With r²SCAN, we obtain for NaPbB<sub>5</sub>O<sub>9</sub> (P2<sub>1</sub>/c, #14) a K/G of 1.35, a longitudinal speed of sound of 4.21 km/s, a transverse speed of sound of 2.57 km/s, a v<sub>m</sub> of 2.84 km/s, a θ<sub>Debye</sub> of 379 K and a lower limit of lattice thermal conductivity of 1.0 W/mK.
With r²SCAN+rVV10, we obtain for GeVTe<sub>4</sub> (Cmc2<sub>1</sub>, #36) a K/G of 1.41, a longitudinal speed of sound of 2.96 km/s, a transverse speed of sound of 1.79 km/s, a v<sub>m</sub> of 1.98 km/s, a θ<sub>Debye</sub> of 194 K and a lower limit of lattice thermal conductivity of 0.40 W/mK.
With r²SCAN, we obtain for ZrTiMn<sub>4</sub> (R3m, #160) (remark: metallic, and in good metals electrons carry most of the heat) a K/G of 0.87, a longitudinal speed of sound of 5.33 km/s, a transverse speed of sound of 3.59 km/s, a v<sub>m</sub> of 3.92 km/s, a θ<sub>Debye</sub> of 468 K and a lower limit of lattice thermal conductivity of 1.1 W/mK.
Calculations on Sr<sub>2</sub>NiGa (R3m, #160) with r²SCAN+rVV10 (remark: metallic, and in good metals electrons carry most of the heat) yield a K/G of 4.04, a longitudinal speed of sound of 2.94 km/s, a transverse speed of sound of 1.27 km/s, a v<sub>m</sub> of 1.43 km/s, a θ<sub>Debye</sub> of 135 K and a lower limit of lattice thermal conductivity of 0.31 W/mK.